Calculated properties

crystal & symmetry & case & theory & remark & result & measured \\
\hline
C1 Ge1 Si2 & No. 156 & P replacing Ge, 1-in-9 replacement & r2SCAN & - & unit-cell parameter a 3.449 Å; c-axis length 5.863 Å; mean dopant–neighbour distance over the 4 closest atoms 2.243 Å; atomic volume change ΔΩ/Ω$_{0}$ -0.663 % & - \\
zinc-blende InP & - & (110)-oriented surface, thickness t = 6.3 Å & HSEsol & - & calculated energy gap 1.3 eV & bulk InP (zincblende, F-43m): band gap 1.34 eV (300 K) \\
Co1 Fe1 Pt2 & No. 47 & - & PBEsol & - & lowest q = 0 optical phonon frequency ν$_{opt}$ (minus sign if imaginary) 85.55 cm-1 & - \\
Ge7 Pb1 & No. 25 & - & PBEsol & - & density of electronic states g(E) within roughly 0.4 eV on either side of the Fermi level 0.090 states/eV per atom & - \\
C1 Hf1 N1 Zr1 & No. 160 & neutral Hf interstitial, pure-element reservoirs, 28-atom supercell & PET-OMat-S (machine-learned potential) & - & formation enthalpy 10.9 eV & - \\
Al2 Ga1 Si1 Sr1 & No. 164 & (11-20)-oriented surface, thickness t = 8.4 Å & r2SCAN & - & work function 3.8 eV & - \\
Ge1 O8 Si1 Sn2 & No. 12 & neutral antisite Si on the Sn sublattice, pure-element reservoirs, 36-atom supercell & PBE+D3 & - & formation enthalpy -2.9 eV & - \\
Al4 F3 N3 & No. 5 & (100)-oriented surface, thickness t = 4.1 Å & PBE0@PBE & - & CBM depth below vacuum 3.3 eV & - \\
alpha-quartz SiO2 & P3221 & neutral Li interstitial, 27-atom cell, O-rich & TPSS & doubtful: it includes the strain energy of another functional's geometry & formation enthalpy 1.8 eV & - \\
Na4 S4 Sn1 & No. 114 & (001)-oriented surface, thickness t = 7.0 Å & PET-OMAD-S (machine-learned potential) & - & surface energy σ 0.4 J/m2 & - \\
C5 Ge1 Si6 & No. 25 & - & r2SCAN+rVV10 & - & density of electronic states g(E) within roughly 0.4 eV on either side of the Fermi level 0.077 states/eV per atom & - \\
Al1 O4 P1 & No. 82 & - & PBEsol & - & m$_{e}$* 0.56 m_0 & - \\
Hf1 O8 Ti2 Zr1 & No. 2 & - & PBE0 & doubtful: it includes the strain energy of another functional's geometry & energy relative to the composition-weighted average of HfTi$_{3}$O$_{8}$ and HfZr$_{3}$O$_{8}$ in their C2/m forms 9.122 meV/atom & - \\
Mn2CoNiP2 & P21/m & (010) surface, 5.1 Å film & PBEsol & - & density of electronic states g(E) within roughly 0.2 eV on either side of the Fermi level 0.722 states/eV per atom; spin polarisation near the Fermi level -7.93 %; maximum local spin moment 2.972 μB & - \\
S1 Se3 Sn2 & - & atomically thin sheet & r2SCAN & - & ionization energy 6.5 eV & - \\
Hf3 N5 Ti2 & No. 166 & neutral Hf vacancy (site 2 of 2), pure-element reservoirs, 40-atom supercell & PBEsol & doubtful: it includes the strain energy of another functional's geometry & formation enthalpy 3.7 eV & - \\
Ge1 Se1 Sn1 Te1 & No. 6 & atomically thin sheet, 1 monolayer & r2SCAN+rVV10 & doubtful & cleavage energy 0.5 J/m2 & - \\
LiMg4B3N6 & Im-3m & - & PET-OMat-S (machine-learned potential) & - & Poisson's ratio ν$_{H}$ in the Hill approximation 0.273; longitudinal wave speed c$_{L}$ in a polycrystal 8.115 km/s; polycrystalline transverse sound velocity 4.538 km/s; Debye temperature from elastic constants 684.5 K & - \\
C3 Ge1 Si4 & No. 215 & Sb replacing C, 1-in-12 replacement & rSCAN & - & density of electronic states g(E) within roughly 0.4 eV on either side of the Fermi level 0.055 states/eV per atom & - \\
In1 N6 Sc5 & No. 65 & neutral N vacancy (site 4 of 4), calculated in a cell of 24 atoms & PBE & - & average nearest-neighbor outward relaxation at the defect site 0.022 Å; largest host-atom relaxation distance 0.184 Å & - \\
CuAu-ordered Ga$_{2}$AsP & - & - & PET-MAD-S 1.6 (machine-learned potential) & - & polycrystalline shear modulus in the Voigt-Reuss-Hill approximation 44.55 GPa; Hill-averaged Young's modulus 110.1 GPa; energy relative to the composition-weighted average of GaP and GaAs in their F-43m forms 10.02 meV/atom; Poisson's ratio ν$_{H}$ in the Hill approximation 0.235; longitudinal wave speed c$_{L}$ in a polycrystal 5.213 km/s; polycrystalline transverse sound velocity 3.067 km/s & - \\
Mg1 Zn1 & No. 38 & - & r2SCAN & - & volume per atom 18 A^3/atom & - \\
Al10 Mo1 W1 & No. 149 & Zn replacing Al (site 3 of 5), 1-in-30 replacement & PBE & - & substitution energy E$_{sub}$ 0.4 eV & - \\
Ir1 Ni3 Si4 & No. 6 & neutral antisite Ir on the Ni sublattice (site 3 of 3), calculated in a cell of 32 atoms & r2SCAN & - & density of electronic states g(E) within roughly 0.4 eV on either side of the Fermi level 0.248 states/eV per atom & - \\
As1 In3 P1 Sb1 & No. 8 & (010)-oriented surface, thickness t = 6.5 Å & WC & - & calculated E$_{g}$ (direct) 0.786 eV & - \\
3R-NbS$_{2}$ & - & atomically thin sheet, 1 monolayer & LDA & - & work function 6.3 eV & - \\
fcc Ca & - & (110)-oriented surface, thickness t = 5.9 Å & PBEsol & - & density of electronic states g(E) within roughly 0.2 eV on either side of the Fermi level 1.559 states/eV per atom & - \\
Hf2 O8 Si1 Sn1 & No. 44 & neutral Hf vacancy (site 2 of 2), calculated in a cell of 24 atoms & HSE06 & - & calculated largest gap near E$_{F}$ 1.520 eV; calculated E$_{LUMO}$ − E$_{HOMO}$ 0.000 eV; total spin magnetic moment of the cell 4 μB; maximum local spin moment 0.661 μB & - \\
VAuZn2 & P4/mmm & (110) surface, 3.9 Å film & PBE & - & work function 4.4 eV & - \\
In4 Ni1 & No. 68 & (110)-oriented surface, thickness t = 5.4 Å & PBEsol & - & surface energy σ 0.6 J/m2 & - \\
As4 Cu3 Mg3 & No. 215 & neutral antisite Mg on the Cu sublattice, calculated in a cell of 40 atoms & PBE & - & density of electronic states g(E) within roughly 0.4 eV on either side of the Fermi level 0.429 states/eV per atom & - \\
MgV2O6 & C2/m & (110) surface, 12.7 Å film & r2SCAN & - & ionization energy 7.7 eV & - \\